First-principles data

According to r2SCAN+rVV10, amorphous Ta83Al17 oxide (remark: a learned potential made the glass) has a mean Born effective charge (BEC) on aluminum atoms of 3.34 e, a mean Born effective charge (BEC) on oxygen atoms of -2.36 e and a mean Born effective charge (BEC) on tantalum atoms of 5.92 e.

According to r2SCAN+rVV10, amorphous Zr52Al24Si19Hf5 oxynitride with 36% N (remark: a learned potential made the glass) has a mean Born effective charge (BEC) on aluminum atoms of 2.95 e, a mean Born effective charge (BEC) on hafnium atoms of 4.95 e, a mean Born effective charge (BEC) on nitrogen atoms of -2.87 e, a mean Born effective charge (BEC) on oxygen atoms of -2.42 e, a mean Born effective charge (BEC) on silicon atoms of 3.39 e and a mean Born effective charge (BEC) on zirconium atoms of 4.82 e.

According to r2SCAN+rVV10, glassy 41.8In₂O₃·58.2SnO₂ (remark: a learned potential made the glass) has a mean Born effective charge (BEC) on indium atoms of 3.34 e, a mean Born effective charge (BEC) on oxygen atoms of -2.12 e and a mean Born effective charge (BEC) on tin atoms of 4.01 e.

At the r2SCAN+rVV10 level, glassy Si₄₇Te₂₇Se₂₆ (remark: a learned potential made the glass) shows a mean Born effective charge (BEC) on selenium atoms of -1.42 e, a mean Born effective charge (BEC) on silicon atoms of 1.30 e and a mean Born effective charge (BEC) on tellurium atoms of -0.91 e.

According to r2SCAN+rVV10, glassy 80SiO₂·8.1Y₂O₃·11.9GeO₂ (remark: a learned potential made the glass) has a mean Born effective charge (BEC) on germanium atoms of 3.20 e, a mean Born effective charge (BEC) on oxygen atoms of -1.71 e, a mean Born effective charge (BEC) on silicon atoms of 3.27 e and a mean Born effective charge (BEC) on yttrium atoms of 3.51 e.

According to r2SCAN+rVV10, amorphous Zn67Ge25Ga8 oxide (remark: a learned potential made the glass) has a mean Born effective charge (BEC) on gallium atoms of 2.89 e, a mean Born effective charge (BEC) on germanium atoms of 3.23 e, a mean Born effective charge (BEC) on oxygen atoms of -1.90 e and a mean Born effective charge (BEC) on zinc atoms of 2.11 e.

According to r2SCAN+rVV10, glassy 55ZnO·45SnO₂ (remark: a learned potential made the glass) has a mean Born effective charge (BEC) on oxygen atoms of -2.07 e, a mean Born effective charge (BEC) on tin atoms of 3.99 e and a mean Born effective charge (BEC) on zinc atoms of 2.20 e.

According to r2SCAN+rVV10, amorphous Zr77Al12Ti11 oxide (remark: a learned potential made the glass) has a mean Born effective charge (BEC) on aluminum atoms of 3.12 e, a mean Born effective charge (BEC) on oxygen atoms of -2.51 e, a mean Born effective charge (BEC) on titanium atoms of 4.72 e and a mean Born effective charge (BEC) on zirconium atoms of 5.18 e.